At the DFT-r2SCAN level, Sc2GeSe [No. 141] (elements: metals) (remark: another defect is cheaper) shows an energy of the cheapest swap of two unlike atoms of 7.91 eV.